With HISS + one-dimensional multiphonon theory with HSE06 coupling, we obtain for the B-Mg pair (BC–MgSi) in 4H-CSi (on the hexagonal site of C and the hexagonal site of Si, net spin 0 μB at charge +3 and 1 μB at charge +2, in a metastable form at charge +2) (remark: it has rearranged away from the named sites; the same atoms are lower as another defect; one charge is never the lowest (negative U); the repulsion is overstated; such values missed their lab check badly, and real capture can be far faster) a σp(T = 300 K) for direct multiphonon capture of a hole at a defect of charge +2 of 3.3e-23 cm².
Calculations on the P-H pair (P_N–Hᵢ) in GaN (net spin 1 μB at charge 0 and 0 μB at charge -1, in a metastable form at charge -1) with HSE06 + one-dimensional multiphonon theory (remark: one charge is never the lowest (negative U); such values missed their lab check badly, and real capture can be far faster) yield a direct NMP electron capture cross section, 300 K, charge state 0 of 3.2e-15 cm², a direct NMP electron capture cross section, 150 K, charge state 0 of 2.7e-15 cm², a direct NMP electron capture cross section, 450 K, charge state 0 of 3.5e-15 cm², a nonradiative electron capture coefficient at 300 K, direct multiphonon emission, for a center initially in charge state 0 of 8.3e-08 cm³/s and an activation energy of the electron capture cross-section near 300 K, charge state 0 of 0.01 eV.
With HSE06 + one-dimensional multiphonon theory, we obtain for Al-site Sc (ScAl) in alpha-Al₂O₃ (R3̄c, no. 167) (net spin 0 μB at charge 0 and 1 μB at charge -1) (remark: such values missed their lab check badly, and real capture can be far faster) a direct NMP electron capture cross section, 300 K, charge state 0 of 1.4e-15 cm², a direct NMP electron capture cross section, 150 K, charge state 0 of 1.7e-15 cm², a direct NMP electron capture cross section, 450 K, charge state 0 of 1.5e-15 cm², a nonradiative electron capture coefficient at 300 K, direct multiphonon emission, for a center initially in charge state 0 of 2.6e-08 cm³/s and an activation energy of the electron capture cross-section near 300 K, charge state 0 of 0.00 eV.
Calculations on the Zn-F pair (Zn_Si–Fᵢ) in Si (net spin 1 μB at charge 0 and 0 μB at charge -1) with HSE06 + one-dimensional multiphonon theory (remark: from an extrapolated curve; other routes probably dominate; such values missed their lab check badly, and real capture can be far faster) yield a direct NMP electron capture cross section, 300 K, charge state 0 of 5.9e-19 cm², a direct NMP electron capture cross section, 150 K, charge state 0 of 9.8e-21 cm², a direct NMP electron capture cross section, 450 K, charge state 0 of 5.9e-18 cm², a nonradiative electron capture coefficient at 300 K, direct multiphonon emission, for a center initially in charge state 0 of 1.2e-11 cm³/s, an activation energy of the electron capture cross-section near 300 K, charge state 0 of 0.16 eV and a σp(T = 300 K) for direct multiphonon capture of a hole at a defect of charge -1 of 2.5e-15 cm².